Computed values

HSE06 gives the (010) surface of MoRuNi [P21/m] (10.6 Å film) a work function of 4.80 eV.